[r2SCAN+rVV10] Cu2ZnSiSeS3 (space group P1): average volume per atom = 18.4 Å^3/atom
[r2SCAN+rVV10] MgPt2Sn2 (space group Pmmn): average volume per atom = 19.5 Å^3/atom
[r2SCAN meta-GGA] Cu2CdSiSe3S (space group No. 8): static relative permittivity = 10.7
[r2SCAN meta-GGA] NbGe2 (space group P6222): 300 K resistivity of 8-nm-wide square nanowires from r2SCAN, corrected for spin-orbit interaction where applicable = 58.2 μΩ-cm, Drude relaxation time at room temperature (r2SCAN, with any spin-orbit correction) = 7.2 fs, ρph(77 K) from Ziman's resistivity formula = 7.36 μΩ-cm, plasma frequency (r2SCAN, with any SOC correction) = 3.45 eV, temperature coefficient of the phonon-limited resistivity at room temperature (r2SCAN, with any spin-orbit correction) = 0.372 % per K, ratio of worst-direction to best-direction resistivity in r2SCAN, after any SOC correction = 1.37
[r2SCAN+rVV10] Ba4Sn2Bi5 (space group No. 10), (210) facet: work function = 3.52 eV
[r2SCAN+DMFT at 600 K with no U on the anions] HfTi2N2 (space group No. 166), double counting: following, bands: r2scan, kelvin: 600, wavelength: 633: PM-phase bandgap Eg in the DMFT calculation of optical spectra = 0.0 eV, reflectivity at 633 nm (DMFT) = 53 %, α_DMFT(λ = 633 nm) = 60.6 per μm, DMFT optical spectral weight below 0.5 eV relative to band theory = 98 %, α_sol (flat metal surface, DMFT) = 43 %, DMFT-calculated visible light transmission (VLT) through a 10 nm layer = 28.3 %
[r2SCAN+rVV10] ScTiSn (space group No. 129): mass density = 5.47 g/cm³, E_compound − E_competing phases = -4 meV per atom, E_coh per atom = 4.81 eV per atom, DOS(EF) = 0.63 per eV per atom
[r2SCAN meta-GGA] PdPtB (space group Fdd2): bulk modulus B0 = 230 GPa
[an index that was given by hand] IrAl3 (space group No. 194), gap: HSE06 (remark: with an index that was given by hand): mask-induced best-focus difference between two pitches = 12.1 nm, thickness for OD 3 at 193 nm = 30 nm, photomask dense-line image contrast = 96.4 %, film refractive index at 193 nm = 5.80, 193 nm k value of the film = 3.00
[r2SCAN meta-GGA] Hf2PSe2 (space group No. 166): mass density = 8.03 g/cm³, E_compound − E_competing phases = 16 meV per atom, E_coh per atom = 5.76 eV per atom, DOS(EF) = 0.25 per eV per atom
[r2SCAN+U, with PBEsol+U's ε∞] Fe2O(PO4) (space group C2/c): frequency of the highest optical mode at the Γ point (LO–TO splitting included) = 1095 cm-1, dielectric factor 1/ε∞ − 1/ε0 in the Fröhlich coupling = 0.0859
[r2SCAN meta-GGA] MgIr2Sn2 (space group No. 164): hyperbolic bandwidth = 0.00 eV, C* (CIE L*C*h) = 9, lightness L* = 73, CIELAB red–green component = -3, CIELAB b* = -9, lowest plasma energy Ep over electric-field directions = 4.31 eV
[HSE06 hybrid DFT] Ag2MgSiTeS3 (space group No. 8): calculated min. direct gap = 2.05 eV
[HSE06 hybrid DFT] La4Ga2O9 (space group P21/c): net spin moment = 0.00 μ_B/atom
[r2SCAN meta-GGA] YZr5O12 (space group P1): frequency of the lowest-lying optical mode = 91 cm-1
[the bands' velocities (r2SCAN, with PBEsol's spin-orbit correction)] LuGe2 (space group No. 63): plasma frequency (r2SCAN, with any SOC correction) = 5.72 eV